{"compound": "bixbyite In2O3", "space_group": "Ia-3", "system": "K on In's site, S6-symmetric In site, charge -2, no free-carrier scattering, 1e20 defects/cm³", "method": "HSE06 (partly with r2SCAN force constants) + T-matrix and Boltzmann transport", "remark": "the same calculation in r2SCAN missed its lab check on dopants that give free carriers; the defect's scattering is probably a little low", "mean phonon-defect scattering rate (0.5 THz) [ns⁻¹]": 0.038, "mean phonon-defect scattering rate (1 THz) [ns⁻¹]": 0.50, "mean phonon-defect scattering rate (1.5 THz) [ns⁻¹]": 2.3, "mean phonon-defect scattering rate (2 THz) [ns⁻¹]": 12, "mean phonon-defect scattering rate (3 THz) [ns⁻¹]": 45, "mean phonon-defect scattering rate (4 THz) [ns⁻¹]": 37}
{"compound": "oxygen vacancy in amorphous Ga–Zn–O (Ga:Zn = 1:2)", "system": "156-atom sample no. 1, Fermi level at the conduction band minimum, against ½O2", "method": "HSE06 (relaxed in HSE06)", "remark": "a learned potential made the glass; not checked against measurements", "lowest formation energy plus long-range migration barrier (charge +2) [eV]": 4.52}
{"compound": "O2(ads) → 2 O(ads) on Ru(10-15) covered with 5.9 C2H5 nm⁻²", "system": "1.35 nm² cell", "method": "RPBE//rev-vdW-DF2", "remark": "the layer has a lower arrangement that the search missed; the layer rearranges into a higher form than its reference, and a lower one may exist; the search may have missed a lower arrangement of the layer", "energy of the transition state less that on the clean surface, both relative to the gas [eV]": 1.51}
{"compound": "AlN (wurtzite, V_Al + O_N pair at the 180° DW, wall plane (10-10))", "system": "the zigzag inversion boundary IDB*, charge -2, defect at (0.333, 0.667, 0) and (-0.333, 0.333, 0) of the non-polar parent's cell, one defect per 93 Å² of wall", "method": "r2SCAN+rVV10", "remark": "not checked against measurements; uncorrected for its images' field, which can attract the wall", "binding energy to the wall (positive if they attract) [eV]": 0.637, "size of its energy difference between the two domains [eV]": 0.000}
{"compound": "C-type yttrium oxide", "system": "V_O, charge +1, spin 1/2, about C1 symmetry, nucleus: Y with 5 O at 2.16 to 2.29 Å, 3.71 Å from the atom with the most spin", "method": "DFT-HSE06", "remark": "hardly checked against measurements for such a metal; the orbital term is left out, and may be large; the isotropic part lacks core polarization", "isotropic ⁸⁹Y hyperfine coupling a [MHz]": -23.3, "axial ⁸⁹Y hyperfine coupling b (A∥ = a + 2b) [MHz]": -4.16}
{"compound": "one vanadium atom on an unsupported, defect-free monolayer of 1H-TaS2", "method": "rev-vdW-DF2", "remark": "the same calculation in r2SCAN+rVV10 missed its lab check", "binding energy (at its deepest site, against the free atom, positive if bound) [eV]": 5.47, "energy relative to the free atom (at the transition state for passing through) [eV]": -2.56, "energy relative to bulk V (at its deepest site) [eV]": 0.10, "energy relative to bulk V (at the transition state for passing through) [eV]": 3.01}
{"compound": "pristine p(2×2)-reconstructed Si(100) with buckled dimers", "system": "Se atom (in HSe; bonded to H, and to Si of the surface) of reacted H2Se (split into HSe (on Si) and H (on Si)), coverage 0.85 per nm²", "method": "r2SCAN+rVV10", "remark": "other products may be lower", "bond length Se-H [Å]": 1.47, "bond length Se-Si (to the surface) [Å]": 2.30, "height above the adsorbate-free surface's top heavy atom [Å]": 1.9}
{"compound": "Nb3In", "space_group": "Pm-3n", "system": "r2SCAN structure", "method": "LAK + Boltzmann transport with a constant mean free path", "remark": "not checked against measurements; the lattice has imaginary phonons at 295 K in one or more functionals", "transverse orbital magnetoresistance Δρ/ρ (averaged over three axes, with field times mean free path at 100 T nm) [%]": 2.4, "transverse orbital magnetoresistance Δρ/ρ (averaged over three axes, with field times mean free path at 1000 T nm) [%]": 61, "longitudinal orbital magnetoresistance Δρ/ρ (averaged over three axes, with field times mean free path at 100 T nm) [%]": 0.86, "longitudinal orbital magnetoresistance Δρ/ρ (averaged over three axes, with field times mean free path at 1000 T nm) [%]": 9.3}
{"compound": "melt-quenched amorphous InGaZnO4 (quench rate 3 K/ps)", "system": "Zn atom (bonded to 4 O; to 5 O without the defect; 2.53 Å from the defect) at an O vacancy (charge +2; the missing O was bonded to 1 In, 1 Ga and 2 Zn; nearest metals Ga at 1.9 Å, In at 2.1 Å, Zn at 2.5 Å, Zn at 2.5 Å and In at 3.7 Å)", "method": "LAK on r2SCAN geometries", "remark": "such values missed their lab check; a learned potential made the glass", "quadrupole coupling C_Q of ⁶⁷Zn [MHz]": 16.5}
{"compound": "gas-phase silylation Mo(CH2CHCH2)Cp(CO)2 + SiH4 → Mo(SiH3)Cp(CO)2 + CH3CHCH2", "method": "ωB97X-D3(BJ)", "reaction entropy at 298 K and 1 bar [J/(mol K)]": 52.5, "zero-point contribution to the reaction enthalpy [kJ/mol]": 3.4}
{"compound": "monoclinic Hf0.5Zr0.5O2 of space group P21/c doped with Gd (6.25% of cation sites) and Ga (6.25% of cation sites), compensated by vacancies on 3.12% of O sites", "system": "stress-free, one quasi-random Hf14Zr14Gd2Ga2O62 cell", "method": "r2SCAN+rVV10", "mean Bader charge of Gd [e]": 2.21, "mean Bader charge of Hf [e]": 2.71, "mean Bader charge of Zr [e]": 2.68, "mean Bader charge of Ga [e]": 1.99, "mean Bader charge of O [e]": -1.35}
{"compound": "a bilayer of α-In2Se3-type In2S3 (fourfold side down) on α-In2Se3-type In2S3 (fourfold side up) midway between AcBbA BcCaB and AcBbA CaAbC stacking", "system": "sites lettered from the bottom, anions in capitals", "method": "HSE06-D3(BJ) on r2SCAN+rVV10 geometries", "remark": "not checked against measurements; a layer's own planes slip at some shifts, so it may keep its form only by symmetry; sensitive to the layer spacing, which this method didn't relax", "energy relative to AcBbA BcCaB stacking [meV per unit cell]": 27.97}
{"compound": "4H-silicon carbide", "system": "Fe_Si, on the 2b site with 4 C neighbours at a mean 1.89 Å", "method": "DD-RSH-CAM", "remark": "this method missed its lab check on levels", "zero phonon line (electron capture at charge 0) [eV]": 2.45, "relaxation energy (electron capture at charge 0) [eV]": 0.25, "mean phonon energy (electron capture at charge 0) [meV]": 86, "lower bound on the Huang Rhys factor (electron capture at charge 0)": 3.0, "classical barrier to nonradiative capture (electron capture at charge 0) [eV]": 4.78, "emission peak if radiative (electron capture at charge 0) [eV]": 2.20}
{"compound": "metathesis reaction MoF6 + Al(C2H5)3 → Mo(C2H5)F5 + Al(C2H5)2F in the gas phase", "method": "PW6B95-D3(BJ)//ωB97X-D3(BJ)", "remark": "not checked against measurements", "activation enthalpy at 298 K (from separated reactants, singlet path) [kJ/mol]": -16.5}
{"compound": "rutile germanium dioxide", "system": "F_O, charge +1", "method": "DFT-r2SCAN", "displacement of F from the lattice site [Å]": 0.01}
{"compound": "interstitial C at the asymmetric 31° grain boundary (-5 -3 4)/(-3 2 1) in θ-CuAl2", "system": "site ranked 2 of 95 from the most stable by a learned potential, 0.91 solute atoms per nm²", "method": "DFT-r2SCAN", "shortest C-Al distance [Å]": 2.00, "Voronoi volume of the C solute [Å³]": 10.1}